rev-vdW-DF2 predicts that the reaction Ni(tmeda)Cl* → Ni(tmeda)* + Cl* on Al-terminated NiAl(100) (tmeda: tetramethylethylenediamine) has a breaking Ni-Cl bond distance at the TS of 3.17 angstrom, an absolute value of the transition-state imaginary frequency, frozen slab of 68 cm⁻¹, a net Bader charge of the adsorbate at the transition state of -2.17 e and a ZPE correction to the forward barrier of -0.01 eV.